crystal & symmetry & case & functional & remark & electron affinity χ [eV] & measured \\
\hline
rhombohedral alumina (Al$_2$O$_3$) & R$\bar{3}$ & (11$\bar{2}$0) slab, 7.2 Å film & DFT-PBE & - & 3.59 & Al2O3 (amorphous): electron affinity 3 eV \\
HfO2 & P42/nmc & (100) surface, 10.8 Å film & DFT (LDA) & doubtful: the cells may differ in a second way, such as a distortion that only some of them made, so their differences needn't come from the stated change & 2.29 & HfO2 (phase not stated): electron affinity 2.5 eV \\
orthorhombic W$_2$Se$_3$Te & Pmn2$_1$ & nanosheet, 2 layers & rev-vdW-DF2 & doubtful & 3.60 & - \\
MoO2Br2 & - & sheet & DFT-r2SCAN & - & 5.59 & - \\
3R-MoS2 & R3m & sheet, 3 layers & DFT-r2SCAN & doubtful & 4.22 & MoS2 (P63/mmc): electron affinity 4 eV \\
lonsdaleite (carbon) & P6$_3$/mmc & (10$\bar{1}$0) slab, 13.1 Å film, hydrogen-capped & revPBE & - & 0.88 & - \\
In2AlP2As & P3m1 & (11-20) surface, 4.2 Å film & DFT (LDA) & - & 3.67 & - \\
tetragonal BaTeS$_2$ & P$\bar{4}$2$_1$m & (100) slab, 7.2 Å film & DFT-PBE & - & 3.97 & - \\
tetragonal PbZnPF & P4/nmm & (100) slab, 5.9 Å film & DFT-PBEsol & - & 4.08 & - \\
rhombohedral GeSb$_2$Se$_4$ & R3m & nanosheet, 1 layer & rev-vdW-DF2 & doubtful & 4.97 & - \\
trigonal HfZr$_2$S$_6$ & P$\bar{3}$m1 & (11$\bar{2}$0) slab, 4.7 Å film & DFT-r2SCAN & - & 4.79 & - \\
BiInSe$_3$ & - & nanosheet, under -0.8% of biaxial strain in its plane & DFT (LDA) & doubtful & 5.20 & - \\
trigonal InGaSeTe & P3m1 & nanosheet, 1 layer & PBE+D3 & doubtful & 3.37 & - \\
rhombohedral BiSbSeTe$_2$ & R3m & nanosheet, 1 layer & DFT (LDA) & - & 4.42 & - \\
monoclinic zirconia & P2$_1$/c & (001) slab, 5.2 Å film & HSE06@PBE & - & 2.46 & ZrO2 (phase not stated): electron affinity 2.5 eV \\
zinc-blende CuCl & F-43m & (110) surface, 5.6 Å film & DFT-PBEsol & - & 3.92 & - \\
3C-SiC & F-43m & (110) surface, 9.3 Å film, hydrogen-capped & DFT-r2SCAN & - & 2.90 & - \\
rhombohedral PbPTe$_3$ & R$\bar{3}$ & nanosheet, 1 layer & rSCAN & - & 4.06 & - \\
orthorhombic Hg$_2$ZnTe$_3$ & Imm2 & (010) slab, 6.9 Å film & rSCAN & - & 3.99 & - \\
2H-PbI2 & P-3m1 & sheet, 1 layer & DFT (LDA) & - & 3.88 & - \\
monoclinic TaVO$_5$ & P2$_1$/m & nanosheet, 2 layers & PBE+D3(BJ) & - & 6.75 & - \\
monoclinic Ge$_2$SSe & P2$_1$/m & nanosheet, 4 layers & rVV10 & - & 3.75 & - \\
wurtzite cadmium telluride & P6$_3$mc & (10$\bar{1}$0) slab, 15.9 Å film & DFT-r2SCAN & - & 3.98 & CdTe (F-43m): electron affinity 4.28 eV (p-type) \\
orthorhombic FeAlF$_5$ & Immm & (100) slab, 5.4 Å film & DFT-PBE & - & 4.47 & - \\